Task: estimate the MACE-MPA-0 (machine-learned potential) result for ordered ZrSi1.25Ge0.75 (Cm).
Answer: enthalpy of formation -0.63 eV per atom

Task: estimate the LAK result for substitutional Se on the As site in InAlAsSb (R3m) (dopant: Se, 14.3%).
Answer: density of states within about 0.4 eV of the Fermi energy 0.384 states/eV per atom

Q: What does PBEsol give for the (100) surface of Cr2Tl (I4/mmm) (6.1 Å film) (remark: doubtful)?
A: The electron work function is 4.38 eV.

Task: estimate the PBEsol result for PdPtTe2 (R3m).
Answer: V/N 22.3 Å3/atom

Task: estimate the r²SCAN+rVV10 result for a neutral As-on-P antisite (site 3 of 3) in Al6P5As (P-4m2) (48-atom cell, chemical potentials of the pure elements) (remark: doubtful: it includes the strain energy of another functional's geometry).
Answer: E_form 0.28 eV

Q: What does rev-vdW-DF2 give for substitutional I on the Te site in a sheet of hafnium silicon telluride (in-plane ε_xx = ε_yy = +0.5%, 1/8 substitution) (remark: doubtful: it includes the strain energy of another functional's geometry)?
A: The substitution energy E_sub is -0.10 eV.

Task: estimate the rSCAN result for Ga substituting for Si (site 2 of 4) in SiO2 (P1) (1 in 8).
Answer: calculated max. energy gap near E_F 5.871 eV and calculated energy gap between occupied and unoccupied states 0.000 eV
Measurements on undoped SiO2 (phase not stated) find a band gap of 9.0 eV (indirect).

Q: What does PBEsol give for Al4Hf2C5 (C2/m)?
A: The density of states within about 0.4 eV of the Fermi energy is 0.148 states/eV per atom.

Q: What does PBEsol give for Fe3Ni3O8 (R-3m) (remark: doubtful)?
A: The V/N is 9.2 Å3/atom.

Q: What does PBE give for a (10-10) slab of NiZnSn2 (P-3m1) (t_film = 10.8 Å)?
A: The density of states within about 0.2 eV of the Fermi energy is 0.444 states/eV per atom.

Task: estimate the PBEsol result for a (110) slab of monoclinic GaAlO3 (t_film = 11.6 Å).
Answer: E_surf 2.10 J/m²

Q: What does PBE+D3(BJ) give for substitutional Bi on the Mo site in 2H-molybdenum disulfide (P6_3/mmc) (1 out of 8) (remark: doubtful)?
A: The net spin magnetization integrated over the cell is 0.081 Bohr magnetons and the largest atomic spin magnetic moment is 0.018 Bohr magnetons.

Task: estimate the PET-MAD-S 1.6 (machine-learned potential) result for a (010) slab of TaWN2 (Pmc2_1) (t_film = 5.8 Å).
Answer: E_surf 2.70 J/m²

Q: What does PBE0@PBE give for ordered AlP0.4As0.6 (Cm)?
A: The calculated band gap is 2.72 eV.

Q: What does AM05 give for a (110) slab of RuFe2Ni (P4/mmm) (t_film = 4.2 Å)?
A: The electron work function is 4.54 eV.

Task: estimate the PBE+rVV10L result for an ultrathin sheet of WSeTe (R3m) (4 layers thick) (remark: doubtful: the smearing may have much effect on the result).
Answer: valence band maximum below the vacuum level 3.28 eV

Task: estimate the WC result for Na2Li (P-3m1).
Answer: V/N 31.7 Å3/atom

Task: estimate the PBE result for WReO6 (P4/mmm).
Answer: a 3.806 Å and unit cell dimension c 7.617 Å

Q: What does PBE give for Ta substituting for Hf (site 2 of 3) in Hf5TiN6 (P-3m1) (1 in 20)?
A: The a is 3.183 Å, the unit cell dimension c is 15.56 Å, the average bond length at the dopant site (6 nearest neighbors) is 2.240 Å and the volume change per atom is -0.405 %.

Q: What does HSE06@PBE give for sinoite (disilicon dinitride oxide)?
A: The calculated smallest valence-to-conduction band gap at the same k-point is 6.511 eV.

Task: estimate the PBE result for a (001) slab of ruthenium disulfide (Pnnm) (t_film = 3.6 Å).
Answer: E_surf 0.90 J/m²

Q: What does PW91 give for an ultrathin sheet of WMoSeTe3 (C2/m) (1L nanosheet) (remark: doubtful)?
A: The valence band maximum below the vacuum level is 4.93 eV.

Task: estimate the PBEsol result for Sc5InN6 (C2/m).
Answer: a 10.52 Å, cell parameter along the b axis 3.186 Å, unit cell dimension c 9.003 Å, theoretical density 5.156 g/cc, mean NN distance 2.214 Å and conventional-cell β 115.3 degrees

Q: What does r²SCAN give for magnesium plumbide (P-3m1)?
A: The a is 3.380 Å and the unit cell dimension c is 7.632 Å.

Task: estimate the r²SCAN+D3(BJ) result for the neutral Si self-interstitial in ZrSiC2 (R3m) (64-atom cell, chemical potentials of the pure elements).
Answer: E_form 1.45 eV

Task: estimate the HSE06@PBE result for a (110) slab of magnesium oxide (Fm-3m) (t_film = 9.0 Å).
Answer: calculated band gap 3.62 eV
Experimentally, bulk MgO (magnesia, Fm-3m) has a band gap of 7.8 eV.

Q: What does PBE+D3(BJ) give for an ultrathin sheet of Bi2Sb2Se3Te3 (Pm) (1L nanosheet)?
A: The enthalpy of formation is -0.15 eV per atom.

Q: What does r²SCAN give for a neutral Mg-on-Zn antisite (site 3 of 4) in ordered Mg0.125Zn0.875O (Amm2) (32-atom cell, chemical potentials of the pure elements)?
A: The E_form is -2.44 eV.

Q: What does PET-OMat-S (machine-learned potential) give for the neutral Te self-interstitial in 2H-tungsten ditelluride (P6_3/mmc) (in the tellurium-rich limit, using a cell of 24 atoms) (remark: doubtful: it includes the strain energy of another functional's geometry)?
A: The E_form is 4.08 eV.

Task: estimate the LDA result for a film with its surfaces parallel to the (001) planes of silver (thickness ≈ 12 Å, Pt substituted for the outermost Ag).
Answer: electron work function 6.13 eV

Q: What does PBEsol give for a (100) slab of NaPd3 (I4/mmm) (t_film = 5.9 Å)?
A: The electron work function is 4.00 eV.

Q: What does PBE+D3(BJ) give for an ultrathin sheet of TaSSe (P6_3mc) (1L nanosheet)?
A: The mean NN distance is 2.514 Å, the z_max − z_min of the atomic positions is 3.244 Å and the a is 3.375 Å.